Calculated properties

According to optB86b-vdW on r2SCAN geometries, iridium diffusion via vacancies in dinickel silicide in Pnma, No. 62 (Ni-substitutional, in a pair with V_Ni, axes chosen so that c > a > b) (remark: the same calculation in r2SCAN missed its lab check) has an extrinsic diffusion activation energy (fixed vacancy concentration) of 1.22 eV.

According to GGA-PBEsol, Ba-doped polar orthorhombic Hf0.75Zr0.25O2 (Pca2₁) with Ba on 6.25% of cation sites and charge-compensating vacancies on 3.12% of O sites (fully relaxed, one Hf23Zr7Ba2O62 special quasirandom structure (SQS), single-domain, x_1 along the long axis and x_3 along P, with P referenced to fluorite) (remark: not checked against measurements) has an elastic constant C11 of 341 GPa, an elastic constant C22 of 320 GPa, an elastic constant C33 of 329 GPa, an elastic constant C23 of 106 GPa, an elastic constant C13 of 103 GPa and an elastic constant C12 of 126 GPa.

According to rev-vdW-DF2, Mg in place of one Si atom 3.4 Å below the Si/Ti-terminated TiSi(210) surface (axes b < c < a) (remark: this method missed its lab check on pure metals) has a substitutional energy of Mg at the Si site (μ_Mg and μ_Si from the pure solids) of 2.82 eV and an energy change on moving the impurity to this site from an equivalent site 5.0 Å below the surface of 0.17 eV.

According to r2SCAN ΔSCF on r2SCAN+rVV10 geometries, a Cl atom (in Cl4Nb; bonded to Nb) of reacted NbCl5 (split into Cl4Nb (on Rh) and Cl (on Rh)) on pristine Rh(111) (surface coverage 1.01 nm⁻²) (remark: not checked against measurements; other products may be lower) has a ΔEB(Cl 2p3/2) + Φ(adsorbate-free surface), relative to the average over 5 Cl bonded to Nb in gaseous NbCl5 of -2.68 eV, an initial-state part of the Cl 2p3/2 shift (relative to Cl bonded to Nb in gaseous NbCl5, a mean over 5 such atoms, after adding the adsorbate-free surface's work function) of -0.72 eV and a final-state (screening) part of the Cl 2p3/2 shift (relative to Cl bonded to Nb in gaseous NbCl5, a mean over 5 such atoms, after adding the adsorbate-free surface's work function) of -1.96 eV.

According to rev-vdW-DF2, an ordered monolayer of the carboxylic acid C5H10O2 (R-COOH → RCOO* + H*, R = butyl, H* on a surface anion) on pristine (10-10) surface of wurtzite ZnO (2.98 molecules/nm², 1 per cell) (remark: not checked against measurements) has a reaction energy per molecule relative to the uncoated surface and gas-phase molecules (negative = favorable) of -2.60 eV and a reaction energy per unit area relative to the uncoated surface and gas-phase molecules (negative = favorable) of -7.7 eV/nm².

At the HSE06 level, Mg_In-v_In in bixbyite indium oxide in Ia-3, No. 206 (lowest-energy configuration for each charge state) (remark: the supercell may bias an open shell's anisotropy; not checked against measurements) shows a minimum principal component of the elastic dipole tensor for q = 0 (positive = expansive) of -1.4 eV, a middle principal value of the elastic dipole tensor Pij at q = 0 (positive = expands the crystal) of -0.6 eV and an elastic dipole tensor, max. principal value (q = 0, > 0 for expansion) of 4.7 eV.

At the LAK on r2SCAN geometries level, an O atom (bonded to 1 In and 2 Ga; 3.31 Å from the defect) at interstitial H (charge +1; as a hydroxyl; nearest metals Ga at 2.5 Å, Ga at 2.6 Å, In at 2.8 Å, Ga at 2.8 Å and Ga at 2.8 Å) in amorphous indium gallium oxide with an atomic In:Ga ratio of 1:5 (remark: such values missed their lab check; a learned potential made the glass; includes a lasting rearrangement of the glass) shows a ¹⁷O quadrupolar coupling constant C_Q of 5.34 MHz.

At the r2SCAN+rVV10 level, a C atom (bonded to H, O and 2 C) of intact adsorbed iPrOH on pristine Pt(111) (surface coverage 0.94 nm⁻²) shows a carbon–hydrogen bond length of 1.11 Å, a carbon–oxygen bond length of 1.47 Å, a carbon–carbon bond length of 1.51 Å and a height along the surface normal, measured from the adsorbate-free slab's topmost heavy atom of 3.0 Å.

At the HSE06 level, Ga vacancy near the interface of coherently strained Al0.5Ga0.5N on GaN(0001) (1.0 Å into Al0.5Ga0.5N from interface 2, N-face GaN (000-1) / Al0.5Ga0.5N, 4-fold N coordination) (remark: one site in one model; this method missed its lab check) shows a (-1/-2) charge transition level above the VBM of Al0.5Ga0.5N of 2.09 eV, a CTL (-1/-2) depth below the Al0.5Ga0.5N CBM of 2.06 eV, a (-2/-3) charge transition level above the VBM of GaN of 2.08 eV, a CTL (-2/-3) depth below the GaN CBM of 1.14 eV, a (-2/-3) charge transition level above the VBM of Al0.5Ga0.5N of 2.44 eV and a CTL (-2/-3) depth below the Al0.5Ga0.5N CBM of 1.71 eV.

At the TASK level, interstitial H near the interface of HfO2/SiO2 on Si0.75Ge0.25(001) strained to Si (3.7 Å into the Si0.75Ge0.25 from interface 1, the upper (001) face of Si0.75Ge0.25 against SiO2, bonded to 2 Si at charge +1, bonded to 1 Si at charge -1) (remark: one site in one model; the same calculation in HSE06 missed its lab check) shows a U_eff (q = 0) of 0.24 eV.

At the binary-encounter-Bethe (BEB) theory on G0W0 levels//ωB97X-D3(BJ) level, gaseous AsH(CF3) (name: hydrido(trifluoromethyl)arsenic) (remark: not checked against measurements) shows a total electron-impact ionization cross section at 10 eV of 0.00729 Å², a total electron-impact ionization cross section at 12 eV of 0.240 Å², a total electron-impact ionization cross section at 15 eV of 0.894 Å², a total electron-impact ionization cross section at 20 eV of 2.35 Å², a total electron-impact ionization cross section at 30 eV of 5.10 Å² and a total electron-impact ionization cross section at 50 eV of 7.73 Å².

According to CCSD(T) with measured sublimation enthalpies, the reaction MoCp2Cl2(g) + 10/3 N2O(g) → Mo(s) + 4/3 CpH(g) + 10/3 CO(g) + 10/3 N2(g) + 2 HCl(g) has a ΔH(298 K) of reaction of -7.03 eV.

According to PBEsol on HSE06 geometries, La_Hf-W_Hf in HZO in Pc, No. 7 (polar orthorhombic phase, Hf and Zr in alternate (001) planes, charge -2, spin 3/2, about C1 symmetry, nucleus: W with 6 O at 2.07 to 2.19 Å, part of the defect and with the most spin) (remark: transition-metal guests' couplings missed their lab check; much of the isotropic part may be the PAW potential's error; the PAW potential made test molecules' isotropic parts too large; the orbital term is left out, and may be large; the isotropic part lacks core polarization) has a tungsten-183 isotropic HFCC of -69.0 MHz.

At the r²SCAN level, B_N-Si_B in h-boron nitride in P6_3/mmc, No. 194 (at the measured lattice, charge -1, atom: B with 2 B at 1.60 Å and 1 Si at 1.75 Å, part of the defect) shows a net Bader charge on B in the ground state of -0.41 e and a Bader charge difference Δq of B (defective minus pristine crystal) of -2.63 e.

According to GGA-PBEsol, the tetragonal P42/nmc phase of HfO2 with Y (12.5% of cation sites) and Ge (6.25% of cation sites), charge-balanced by vacancies on 3.12% of the O sublattice (no applied stress, one SQS realization with cell contents Hf26Y4Ge2O62) (remark: the same calculation in r2SCAN+rVV10 missed its lab check; the tetragonal cell is distorted, and is tetragonal only on average) has a direction-averaged clamped-strain static permittivity of 33.0, a lowest eigenvalue of the clamped static dielectric tensor of 27.9, an intermediate principal component of the static permittivity tensor (clamped) of 34.5 and a highest principal static relative permittivity at constant strain of 36.7.

According to HSE06 (partly with r2SCAN force constants) + T-matrix and Boltzmann transport, a vanadium-for-carbon substitution in zinc blende silicon carbide (defect charge +1, 2S = 2, off-center V (vacancy-interstitial-like geometry), phonon-carrier scattering not included) (remark: the same calculation in r2SCAN missed its lab check on dopants that give free carriers; the defect's scattering is probably a little low; leaves out scattering by the defect's spin or reorientation; may not be converged in the phonon mesh; rough, as it's largely extrapolated to long waves) has a κph (T = 300 K, n_def = 1 × 10²¹ cm⁻³) of 53.6 W m-1 K-1.

At the r²SCAN level, Hg-substituted InP (F-43m, 3.12% Hg occupancy on the In site, 6.1×10²⁰ cm⁻³) (periodic doping, neutral charge state, lattice vectors held at pristine r2SCAN+rVV10 values, SOC off) (remark: the same calculation in HSE06 missed its lab check) shows a computed bandgap shift upon doping, measured between the host-like band edges of -0.081 eV.

At the r²SCAN level, an O atom (bonded to 2 In and 1 Zn at 2.01 to 2.10 Å) in amorphous indium zinc oxide with an atomic In:Zn ratio of 2:1 (melt-quench model no. 8, without defects) (remark: such values missed their lab check; a learned potential made the glass) shows a ¹⁷O quadrupolar coupling constant C_Q of 5.50 MHz and an asymmetry ηQ of the quadrupole coupling tensor of 0.75.

At the HSE06 level, Ru_i in rhombohedral lanthanum aluminate (each chemical potential set to the energy per atom of the pure element) (remark: a lower state may be missing; a hybrid suits this metal reservoir poorly; not checked against measurements) shows an energy of defect formation with the Fermi level at the gap centre of 6.60 eV, an energetically most favorable charge state, Fermi level halfway between VBM and CBM of 1 e, a formation energy in the +4 charge state with the Fermi level at the valence band maximum of -0.01 eV, a formation energy in the +3 charge state with the Fermi level at the valence band maximum of 0.74 eV, a formation energy in the +2 charge state with the Fermi level at the valence band maximum of 1.92 eV and a formation energy in the +1 charge state with the Fermi level at the valence band maximum of 3.86 eV.

According to HSE06 on r2SCAN geometries, InN (space group P6_3mc) doped with 8.9×10²⁰ cm⁻³ of C replacing 2.78% of the In atoms (dopants neutral and periodically arranged, cell fixed at undoped r2SCAN, Wyckoff site symmetry m, no SOC) (remark: not checked against measurements) has a root-mean-square matrix element for electron scattering by dopants, multiplied by the cell volume, at wavevector transfer 0.55 Å⁻¹ and 1.44 eV from the band edge of 52 eV Å³.

At the r2SCAN+rVV10//rev-vdW-DF2 level, Al(C2H5)2 adsorbed on Al/Cu-terminated θ-CuAl2(101) (remark: the same calculation in rev-vdW-DF2 missed its lab check) shows a formation energy w.r.t. Al(s) + CH4(g) + H2(g) of 2.20 eV.

According to HSE06, B on Al's site next to Hf on Al's site in wurtzite AlN in P63mc (charge 0, spin 1/2, about C1 symmetry, nucleus: Al with 4 N at 1.89 to 1.90 Å, 5.33 Å from the atom with the most spin) (remark: the isotropic part lacks core polarization) has a smallest-magnitude principal value of the ²⁷Al hyperfine tensor of 36.4 MHz, an intermediate-magnitude principal value of the ²⁷Al hyperfine tensor of 36.5 MHz and a ²⁷Al principal hyperfine constant Aii (largest in magnitude) of 41.5 MHz.

At the r2SCAN-D4/SMD//B3LYP-D4 with no outer waters level, the aqueous conversion of [Mn(HSO4)(H2O)5]⁺ (octahedral, sextet, ligand bound by 1 sulfuryl O, protonated at sulfuryl O) to [Mn(HSO4)(H2O)4]⁺ (octahedral, sextet, ligand bound by 2 sulfuryl O, protonated at sulfuryl O) (balanced by liquid water; ligand, in any protonation state: sulfate) (remark: not checked against measurements) shows a ΔG⦵ at 25 °C of 18.6 kJ mol⁻¹.

At the LAK ΔSCF on r2SCAN geometries level, an O atom (neighbours Ga at 1.86 Å (which has 4 O), Ga at 1.89 Å (4 O), Ga at 1.95 Å (3 O); 3.18 Å from the defect) at an O vacancy (charge 0; the missing O was bonded to 2 Ga and 1 Zn; nearest metals Zn at 1.6 Å, Ga at 1.7 Å, Ga at 2.4 Å, Ga at 3.1 Å and Ga at 3.2 Å) in amorphous gallium zinc oxide with an atomic Ga:Zn ratio of 2:1 (remark: not checked against measurements; a learned potential made the glass) shows an O 1s core-level shift (CLS) from the mean O binding energy in the pristine film of 0.08 eV.